## kotulskite (PdTe) in P63/mmc, Cl substituting for Te, 1 in 16
SCAN+rVV10 results
remark: doubtful: it includes the strain energy of another functional's geometry
ΔE_sub: 0.0 eV

## Ga2Ti2O7 in P21/c, (010) facet, t_film = 9.8 Å
HSE06 hybrid DFT results
calculated minimum vertical band gap: 4.365 eV

## MoAl5 in C2/c, Ag_Al (next to 10 Al and 2 Mo), on 1 of 30 sublattice sites
HSE06 hybrid DFT results
remark: doubtful: it includes the strain energy of another functional's geometry
ΔE_sub: 0.3 eV

## CaNi5Al7 in Imm2, neutral V_Ni (next to 6 Al and 4 Ni), 26-atom supercell
DFT-LDA results
D(E) averaged from about 0.4 eV below to about 0.4 eV above EF: 0.487 states/eV per atom

## CoFe in Cmme
DFT-LDA results
total magnetic moment per atom: 2.0 μ_B/atom
experiment: CoFe (CsCl type (B2), Pm-3m): saturation moment per atom 2.35 μB (atomically ordered)

## Ca6AuAg in I4/mmm, (100) facet, t_film = 7.8 Å
DFT (PBEsol) results
remark: doubtful
D(E) averaged from about 0.2 eV below to about 0.2 eV above EF: 1.027 states/eV per atom

## Sc6Ru5Co in Immm, (001) facet, t_film = 13.4 Å
DFT (PBEsol) results
surface energy γ: 2.1 J m⁻²

## CdHg2Zn5S8 in P3m1, Sb_S (site 5 of 8), on 1 of 24 sublattice sites
HSE06 hybrid DFT results
remark: doubtful: it includes the strain energy of another functional's geometry
ΔE_sub: 3.3 eV

## Ba3Sr3BiSb2Cl3 in Cm
PET-MAD-S 1.6 (machine-learned potential) results
enthalpy of formation: -1.8 eV atom⁻¹

## AgTl2AsSe4 in P1, neutral As_Tl (next to 1 Ag, 1 As, 6 Se and 2 Tl), relative to the pure elements, supercell of 32 atoms
DFT (PBEsol) results
energy of formation: 1.3 eV

## anti-K2NiF4-type K4OBr2, (100) facet, t_film = 12.8 Å
r2SCAN meta-GGA results
EA: 1.3 eV

## CaPtAl in Pbcm, (010) facet, t_film = 11.3 Å
HSE06 hybrid DFT results
electron work function: 3.4 eV